DFT results

With PBE, we obtain for MnFePt$_{6}$ intermetallic (#139) a magnetic moment of 0.00 μB per atom.
With LDA, we obtain for Ni2AlSe2 (I4/mmm) (remark: doubtful: it relaxed to a cell whose proportions differ from the given one's by over 8%) a density of states within about 0.2 eV of the Fermi level of 1.053 states/eV per atom.
Calculations on ordered AlP$_{0.5}$As$_{0.5}$ (#160) (under biaxial strain of -0.5% in the (0001) plane) with GFN1-xTB (tight binding) yield an energy relative to the unstrained cell of 0.497 meV/atom and a mean in-plane stress, positive in tension of -0.754 GPa.
Calculations on titanium vanadium carbide (TiVC$_{2}$) (#123) with PBEsol yield a density of states within about 0.2 eV of the Fermi level of 0.411 states/eV per atom, a mean Fermi velocity of 4.461 10⁵ m/s, a shear modulus (Hill average) of 213.6 GPa, a Young's modulus (Hill average) of 516.7 GPa, an elastic constant C11 of 567.7 GPa and an elastic constant C12 of 191.4 GPa.
Calculations on CdTe (P63/mmc) with r2SCAN yield a density of states at the Fermi level of 0.169 states/eV per atom, a mean Fermi velocity of 3.968 10⁵ m/s and an energy relative to the wurtzite structure of 191.5 meV/atom.
Calculations on ScGa2AlN4 (P3m1) with PBE yield a bulk modulus of 163 GPa.
Calculations on CuCrHfSe4 (P2/m) (+2% uniaxial strain along [001], other dimensions held) with PBEsol yield a magnetic moment of 0.42 μB per atom.
With PBE, we obtain for Ga$_{2}$NP (#156) (P3m1 atomic arrangement with 38% mixed pairs) a density of 4.750 g/cm³, a mean distance to the nearest neighbour of 2.097 Å, a lattice constant a of 3.556 Å and a lattice constant c of 23.55 Å.
Calculations on a free-standing 2D crystal of boron monophosphide with HSE06@PBE yield an ionization energy of 5.34 eV.
With PBEsol, we obtain for Chevrel-phase LiMo$_{6}$Se$_{8}$ (#148) ([1$\bar{1}$00] axis strained uniaxially by +2%) a lattice constant c of 11.29 Å, a density of 6.793 g/cm³, a mean distance to the nearest neighbour of 2.522 Å and a mean transverse strain of -0.691 %.
With MACE-MPA-0 (machine-learned potential), we obtain for Fe$_{5}$Co$_{3}$ intermetallic (#12) (under biaxial strain of +1.2% in the (001) plane) a volume of 11.8 Å³ per atom.
Calculations on tantalum niobium nitride (TaNb$_{5}$N$_{6}$) (#155) with PBE yield a lattice constant a of 5.124 Å, a lattice constant c of 17.30 Å, a density of 9.238 g/cm³, a mean distance to the nearest neighbour of 2.228 Å, a shortest distance from Nb to its first shell of neighbours of 2.231 Å and a longest distance from Nb to its first shell of neighbours of 2.242 Å.